{"formula": "the reaction O2* → 2 O* on Ru(0001) precovered with 1.3 dmbd per nm²", "case": "1.59 nm² cell, dmbd: 2,3-dimethylbutadiene", "xc": "harmonic transition-state theory on rev-vdW-DF2", "remark": "this method missed its lab check on clean surfaces' barriers; an adsorbed state may be short-lived", "log10 of the forward rate constant in s⁻¹ (200 °C)": 13.0, "log10 of the forward rate constant in s⁻¹ (300 °C)": 13.0, "log10 of the forward rate constant in s⁻¹ (400 °C)": 13.0}